Compound; Symmetry; System; Functional; Remark; Result
Hf2SSeTe2; Cm; -1% biaxial strain in the (100) plane; PBE+D3(BJ); -; "lattice constant a 26.41 Å; lattice constant b 3.724 Å; lattice constant c 6.459 Å; density 7.753 g/cm³; mean distance to the nearest neighbour 2.663 Å; shortest distance from Hf to its first shell of neighbours 2.515 Å"
orthorhombic Cu2FeSnS4 (CFTS); Fmm2, orthorhombic; +0.5% uniaxial strain along [100]; LDA; -; net magnetic moment 0.23 μB per atom
orthorhombic FeCoB2; Pmn21, orthorhombic; -; PBEsol; -; net magnetic moment 0.27 μB per atom
monoclinic ordered Sc2Hf0.5Zr0.5SiO7; Cm, monoclinic; -; PBE; -; volume 13.4 Å³ per atom
zinc blende tantalum carbide; -; +4.5% shear strain between [001] and [110]; PET-MAD-S 1.6 (machine-learned potential); -; lowest optical phonon at the zone centre (negative if imaginary) 632.6 cm⁻¹
cubic BeY3PS4; P-43m, cubic; -4.5% biaxial strain in the (001) plane; PW91; -; volume 21.7 Å³ per atom
monoclinic ZrTi5N6; C2/m, monoclinic; -1% biaxial strain in the (001) plane; GFN1-xTB (tight binding); -; volume 9.1 Å³ per atom
SnSiO4; Cmmm; +1.2% biaxial strain in the (010) plane; HSEsol; -; calculated band gap 3.64 eV
hexagonal VAl; P-6m2, hexagonal; +4.5% biaxial strain in the (0001) plane, other dimensions held; revPBE; -; calculated band gap 0.00 eV
orthorhombic Mg3Mn4O7; Immm, orthorhombic; -2.4% biaxial strain in the (100) plane; PBEsol; -; calculated band gap 0.00 eV
PbO (lead(II) oxide); -; freestanding sheet, +0.75% biaxial strain in its plane; LDA (VWN); -; calculated band gap 2.33 eV
trigonal SbTaC2; P3m1, trigonal; -; PET-MAD-S 1.6 (machine-learned potential); -; volume 17.0 Å³ per atom
NaOH; Pbcm; -; PBEsol; doubtful; hole mass (harmonic mean over directions) 1.346 m_e
PdAg3; I4/mmm; +3% uniaxial strain along [001]; LDA; -; volume 15.6 Å³ per atom
W3Mo3B2P2; Amm2; +1% biaxial strain in the (001) plane; PBEsol; -; "longest distance from W to its first shell of neighbours 3.102 Å; strain normal to the (001) plane -0.757 %"
trigonal LaGdO2S; P3m1, trigonal; -; PBE; -; largest spin moment on one atom 6.773 μB
rhombohedral KAsF6; R-3; +3% uniaxial strain along [11-20]; GW (G0W0 from PBE); -; calculated band gap 9.75 eV
WS2; -; sheet; PET-OMAD-S (machine-learned potential); -; formation energy -0.72 eV per atom
tetragonal Ba3TaTi2O9; P4/mmm, tetragonal; -; PBE; -; density of states within about 0.4 eV of the Fermi level 0.191 states/eV per atom
CdGeI4; -; freestanding sheet; HSE06; -; calculated band gap 2.81 eV
rhombohedral Fe2CoMn; R3m, rhombohedral; -1% biaxial strain in the (0001) plane; PBE; doubtful; "lattice constant a 2.460 Å; lattice constant c 24.52 Å; density 8.744 g/cm³; mean distance to the nearest neighbour 2.446 Å; shortest distance from Mn to its first shell of neighbours 2.431 Å; longest distance from Mn to its first shell of neighbours 2.485 Å"
RbLuAsI; R3m; at 4 GPa; PBEsol; -; volume 29.6 Å³ per atom
tetragonal FeMn2CSn; P4/mmm, tetragonal; at 8 GPa; PBE; -; net magnetic moment 0.50 μB per atom
tetragonal ordered Ge0.5Si0.5O2; I41md, tetragonal; +2.25% uniaxial strain along [001]; PBEsol; -; calculated smallest direct gap 2.763 eV